Computed values

At the a calculation of effective masses (r2SCAN on HSE06+D3's structure, without spin-orbit coupling) level, Cs2AgBiCl6 double perovskite (Fm-3m) shows a mh* along the lightest direction of 0.46 m0, a maximum eigenvalue of the hole effective-mass tensor of 0.46 m0, a splitting between the top two valence bands at the VBM of 0.80 eV, a smallest splitting between the lowest and next conduction bands near the conduction band minimum of 1.79 eV and a minimum VB1–VB2 splitting over states near the VBM of 0.70 eV. At the a calculation of effective masses (r2SCAN on HSE06's structure, without spin-orbit coupling) level, BaIn2PoO6 (R3, rhombohedral) shows a mh* along the lightest direction of 2.38 m0, a maximum eigenvalue of the hole effective-mass tensor of 15.76 m0, a splitting between the top two valence bands at the VBM of 0.77 eV, a min[E_CB2(k) − E_CB1(k)] for k near the CBM (r2SCAN) of 1.33 eV and a minimum VB1–VB2 splitting over states near the VBM of 0.46 eV. At the a calculation of effective masses (r2SCAN on HSE06's structure, without spin-orbit coupling) level, Cs2CdO2 (Ibam, orthorhombic) shows a mh* along the lightest direction of 2.78 m0, a maximum eigenvalue of the hole effective-mass tensor of 14.17 m0, a splitting between the top two valence bands at the VBM of 0.23 eV, a smallest splitting between the lowest and next conduction bands near the conduction band minimum of 2.05 eV and a minimum VB1–VB2 splitting over states near the VBM of 0.08 eV. According to a calculation of effective masses (r2SCAN on HSE06's structure, without spin-orbit coupling), BeGeN2 (Cmmm, orthorhombic) has a mh* along the lightest direction of 0.39 m0, a maximum eigenvalue of the hole effective-mass tensor of 2.59 m0, a splitting between the top two valence bands at the VBM of 0.49 eV, a smallest splitting between the lowest and next conduction bands near the conduction band minimum of 1.54 eV and a minimum VB1–VB2 splitting over states near the VBM of 0.41 eV.